DFT results

interstitial nitrogen beneath the stepped Mo(321) surface, the most weakly bound atom of an adsorbed layer of 10.8 N atoms/nm² (6 per cell), with the others left on the surface, most stable site up to 2.15 Å deep | rev-vdW-DF2 (remark: this method missed its lab check on pure metals; metastable, as a structure with another adatom moved lies lower) | energy with respect to surface-adsorbed N 0.64 eV
SiH2(NEt2)2 adsorbed on hydroxylated bixbyite In2O3(111), with 3.4 bridging OH per nm², coverage 0.56 per nm², intact | ωB97M-V//r2SCAN+rVV10 (remark: not checked against measurements; at best metastable, as a reacted form is lower in r2SCAN+rVV10; a bond of the surface opens) | adsorption energy, defined as E(adsorbate/surface) − E(surface) − E(free adsorbate) -1.71 eV
F interstitial in low-density amorphous InGaZnO₄ (5.53 g/cm³), at a site where it rests at charge -1 as a fluoride ion, with F bonded to Zn at 2.00 Å, In at 2.06 Å, Fermi level at the conduction band minimum, against ½F2 | HSE06 (remark: a learned potential made the glass; not checked against measurements; one site in one model) | E_form, charge state -1 -3.89 eV
saddle point for the gas-phase RhF₆ + SiCl₄ → RhClF₅ + SiCl₃F ligand-exchange reaction, quartet path, step 2 of 2 | ωB97X-D3(BJ) | Rh-F internuclear distance for the bond broken in going from reactants to products 2.67 Å | rhodium-fluorine bond order from Mayer analysis for the bond that the reaction breaks 0.10 | Si-Cl internuclear distance for the bond broken in going from reactants to products 4.50 Å | silicon-chlorine bond order from Mayer analysis for the bond that the reaction breaks 0.00 | rhodium–chlorine distance for the bond that the reaction forms 3.10 Å | Rh-Cl Mayer bond order (bond formed by the reaction) 0.18
amorphous ternary oxide containing indium and zinc in a mole ratio of 5 to 1, O atom (bonded to 4 In at 2.11 to 2.31 Å), defect-free, quenched sample 5 | r2SCAN (remark: such values missed their lab check; a learned potential made the glass) | nuclear quadrupole coupling constant C_Q of ¹⁷O 2.64 MHz | EFG asymmetry parameter η 0.24
isolated Al adatom at an Ag-alloyed B-type step edge on Al(111) (Ag in alternate edge sites) | PBEsol (remark: the adatom is metastable, as it's lower once it enters or rearranges the surface; the added element's arrangement is assumed) | adsorption energy difference between the foot of the step and the terrace (step minus terrace, negative if the step is favored) -0.659 eV
WC (tungsten carbide) (P6̄m2), Ca dopant on a W site, rich limits set by the pure elements or spontaneous vacancies, ignoring other compounds | r2SCAN (remark: not checked against measurements; may not be converged with the cell's size) | heat of solution of bulk calcium at the W-rich limit 5.85 eV | heat of solution of bulk calcium at the C-rich limit 5.39 eV
amorphous phase of In-Ga-Zn-O with 2:3:1 cation stoichiometry, O atom (bonded to 1 In and 2 Ga; 3.70 Å from the defect) at interstitial H (charge +1; as a hydroxyl; nearest metals Ga at 2.4 Å, Ga at 2.6 Å, In at 2.7 Å, Ga at 2.8 Å and Ga at 3.0 Å) | r2SCAN (remark: such values missed their lab check; a learned potential made the glass) | nuclear quadrupole coupling constant C_Q of ¹⁷O 4.27 MHz | EFG asymmetry parameter η 0.51
HF-induced splitting of SiH₂(GeH₃)-GeH₃ (SiGe model cluster) at its Si–Ge bond under aqueous conditions, 2 further explicit waters, etchant at 1 mol/L, associative path | ωB97M-V/C-PCM//B3LYP-D4 (remark: this method missed its lab check; the change with temperature is unreliable; ωB97M-V's barriers for Ge and SiGe are far above those from measured etch rates) | lg(k/s⁻¹) per bond from Eyring theory at 80 °C and c(etchant) = 1 mol/L -7.5
As in place of one Ti atom 0.2 Å below the Si/Ti-terminated Ti5Si3(0001) surface | rev-vdW-DF2 (remark: this method missed its lab check on pure metals; a whole plane shifted sideways, so it may depend on the slab's size) | substitutional impurity formation energy (μ_As set by gaseous AsH₃ minus 3/2 H₂, μ_Ti by bulk solid Ti) -0.83 eV | segregation energy E_seg with respect to the same type of site at a depth of 5.1 Å (negative if this site is favoured) -1.73 eV
amorphous phase of In-Ga-Zn-O with 3:2:1 cation stoichiometry, Zn atom (bonded to 3 O and 1 H; to 4 O without the defect; 1.66 Å from the defect) at an O vacancy holding one H (charge -1; as H on metal; the missing O was bonded to 1 In, 1 Ga and 2 Zn; nearest metals Ga at 1.8 Å, Zn at 1.8 Å, In at 2.4 Å, Zn at 2.4 Å and Ga at 2.6 Å) | HSE06 on r2SCAN geometries (remark: such values missed their lab check; a learned potential made the glass; it may ionize in a larger cell; metals trap two of the electrons, and in HSE06 such forms are almost never as stable as charge +1; the sign means little, as η is near 1) | C_Q (e²qQ/h) of ⁶⁷Zn 16.8 MHz
a-In-Si-O (In:Si = 5:1) containing an H_i defect, 155-atom sample no. 2 | r2SCAN (remark: a learned potential made the glass; not checked against measurements) | average site energy over all O sites, referenced to the lowest-energy configuration found, q = +1 0.99 eV | standard deviation of the O-site energies, all sites, +1 charge state 0.45 eV
reaction HfCp2NCl* → HfCp2N* + Cl* on Hf/N-terminated HfN(100) | harmonic transition-state theory on rev-vdW-DF2 (remark: this method missed its lab check on barriers; an adsorbate's ring lies on the surface, and has nearly left its metal) | log10 of the reverse reaction rate per site in s⁻¹ at unit coverages and 300 °C 0.4
CdTe (cadmium telluride) (F4̄3m), cleavage on the (100) plane, cut between atomic planes 1.64 Å apart, with Te outermost on one side and Cd on the other | HSE06 on r2SCAN geometries (remark: not checked against measurements; the clean faces are a reconstruction, which may need heat to form; may depend on the slab's thickness) | ideal work of separation to form two surfaces relaxed with (1×1) periodicity 2.11 J/m^2
amorphous HfO₂ at zero adsorbate coverage, etch step Br2(g) → Br (on 1 Hf and 1 O) + Br (on 1 Hf) (Br2 breaking its Br-Br bond), 1.19 nm² cell | r2SCAN+rVV10 (remark: not checked against measurements; a lower path may exist; one patch of a glass that a learned potential made) | ΔE‡ relative to the initial state 0.16 eV | relative energy of the transition state, with the separated reactants as zero -1.00 eV | energy barrier for the back reaction 0.20 eV | overall barrier height, max(Ej − Ei) for state j after state i 0.16 eV
HfZrO₄ (HZO) (Pc), Al dopant on a Zr site neighboring a Sc dopant on a Hf site, polar orthorhombic phase, Hf and Zr in alternate (001) planes, charge -1, spin 1/2, about C1 symmetry, nucleus: O with 1 Al at 1.98 Å, 1 Zr at 2.04 Å and 1 Hf at 2.13 Å, 2.5 Å from the atom with the most spin | HSE06 (remark: this charge is never the stable one) | smallest-magnitude principal value of the ¹⁷O hyperfine tensor -3.00 MHz | intermediate-magnitude principal value of the ¹⁷O hyperfine tensor -3.25 MHz | principal component of A(¹⁷O) with the largest absolute value -39.3 MHz | core contribution to the ¹⁷O Fermi contact term 9.94 MHz